First-principles data

According to detailed balance with unit sticking on r²SCAN+rVV10//rev-vdW-DF2, Ni(iPr-dad)2 adsorbed on Al-terminated NiAl(100) (iPr-dad: 1,4-diisopropyl-1,4-diazabutadiene) (remark: the same calculation in rev-vdW-DF2 missed its lab check on binding energies) has a log10(kd/s⁻¹) for desorption at 200 °C of -17.4, a log10(kd/s⁻¹) for desorption at 300 °C of -10.8 and a log10(kd/s⁻¹) for desorption at 400 °C of -6.2. At the detailed balance with unit sticking on r²SCAN+rVV10//rev-vdW-DF2 level, AlHF2 adsorbed on the Pt(111) surface (remark: the same calculation in rev-vdW-DF2 missed its lab check on binding energies) shows a log10(kd/s⁻¹) for desorption at 200 °C of 2.9, a log10(kd/s⁻¹) for desorption at 300 °C of 5.1 and a log10(kd/s⁻¹) for desorption at 400 °C of 6.6. According to detailed balance with unit sticking on optB88-vdW//rev-vdW-DF2, Al(Me-amd)I2 adsorbed on Al/Cu-terminated θ-CuAl2(101) (Me-amd: N,N'-dimethylacetamidinate) (remark: the same calculation in rev-vdW-DF2 missed its lab check on binding energies) has a log10(kd/s⁻¹) for desorption at 200 °C of 1.1, a log10(kd/s⁻¹) for desorption at 300 °C of 4.3 and a log10(kd/s⁻¹) for desorption at 400 °C of 6.5. At the detailed balance with unit sticking on r²SCAN+rVV10//rev-vdW-DF2 level, SiCl3I on Si-terminated Mo5Si3(110) (remark: the same calculation in rev-vdW-DF2 missed its lab check on binding energies) shows a log10(kd/s⁻¹) for desorption at 200 °C of 10.3, a log10(kd/s⁻¹) for desorption at 300 °C of 11.3 and a log10(kd/s⁻¹) for desorption at 400 °C of 11.9. At the detailed balance with unit sticking on optB88-vdW//rev-vdW-DF2 level, CH3CHCH2 adsorbed on Ir(100) (remark: the same calculation in rev-vdW-DF2 missed its lab check on binding energies) shows a log10(kd/s⁻¹) for desorption at 200 °C of 0.5, a log10(kd/s⁻¹) for desorption at 300 °C of 3.4 and a log10(kd/s⁻¹) for desorption at 400 °C of 5.4. At the detailed balance with unit sticking on rev-vdW-DF2 level, AlH(N(CH3)2)2 on the Al/Ru-terminated RuAl(110) surface (remark: this method missed its lab check on binding energies) shows a log10(kd/s⁻¹) for desorption at 200 °C of -17.6, a log10(kd/s⁻¹) for desorption at 300 °C of -11.1 and a log10(kd/s⁻¹) for desorption at 400 °C of -6.6. At the detailed balance with unit sticking on RPBE//rev-vdW-DF2 level, Al(MeCp)I2 adsorbed on Al-terminated D023-ZrAl3(110) (remark: the same calculation in rev-vdW-DF2 missed its lab check on binding energies; some starts fell apart, so it may be short-lived) shows a log10(kd/s⁻¹) for desorption at 200 °C of 8.0, a log10(kd/s⁻¹) for desorption at 300 °C of 9.7 and a log10(kd/s⁻¹) for desorption at 400 °C of 10.9. At the detailed balance with unit sticking on RPBE//rev-vdW-DF2 level, SiH3F adsorbed on the Si-terminated HfSi(210) surface (b < c < a) (remark: the same calculation in rev-vdW-DF2 missed its lab check on binding energies) shows a log10(kd/s⁻¹) for desorption at 200 °C of 9.1, a log10(kd/s⁻¹) for desorption at 300 °C of 10.4 and a log10(kd/s⁻¹) for desorption at 400 °C of 11.3. At the detailed balance with unit sticking on rev-vdW-DF2 level, HCHO adsorbed on Rh(100) (remark: this method missed its lab check on binding energies) shows a log10(kd/s⁻¹) for desorption at 200 °C of 1.5, a log10(kd/s⁻¹) for desorption at 300 °C of 4.2 and a log10(kd/s⁻¹) for desorption at 400 °C of 6.1. At the detailed balance with unit sticking on RPBE//rev-vdW-DF2 level, cyclo[CH(SiH3)CHCHCHCH] adsorbed on Si/Ti-terminated Ti5Si3(0001) (remark: the same calculation in rev-vdW-DF2 missed its lab check on binding energies; the program warned about an electronic state; some starts fell apart, so it may be short-lived) shows a log10(kd/s⁻¹) for desorption at 200 °C of 1.1, a log10(kd/s⁻¹) for desorption at 300 °C of 4.0 and a log10(kd/s⁻¹) for desorption at 400 °C of 6.1. At the detailed balance with unit sticking on r²SCAN+rVV10//rev-vdW-DF2 level, Al(CH3CH(CH2)CH3)3 adsorbed on the Al-terminated Ni2Al3(10-11) surface (remark: the same calculation in rev-vdW-DF2 missed its lab check on binding energies; some starts fell apart, so it may be short-lived) shows a log10(kd/s⁻¹) for desorption at 200 °C of 2.2, a log10(kd/s⁻¹) for desorption at 300 °C of 5.1 and a log10(kd/s⁻¹) for desorption at 400 °C of 7.1. According to detailed balance with unit sticking on optB88-vdW//rev-vdW-DF2, cyclo[CH2CH2CH2CH2CH2] adsorbed on Al/Cu-terminated η2-CuAl(001) (axes b < c < a) (remark: the same calculation in rev-vdW-DF2 missed its lab check on binding energies) has a log10(kd/s⁻¹) for desorption at 200 °C of 10.6, a log10(kd/s⁻¹) for desorption at 300 °C of 11.4 and a log10(kd/s⁻¹) for desorption at 400 °C of 11.9.